We ran r²SCAN + transition-state theory on amorphous indium tungsten oxide (In:W = 14:1 in atomic ratio) with interstitial hydrogen (156-atom model no. 4) (remark: a learned potential made the glass; not checked against measurements) and found that its kinetic isotope effect for diffusion, DH/DD, at 100 °C is 1.8, its kinetic isotope effect for diffusion, DH/DD, at 200 °C is 1.6, its kinetic isotope effect for diffusion, DH/DD, at 300 °C is 1.4 and its kinetic isotope effect for diffusion, DH/DD, at 400 °C is 1.4.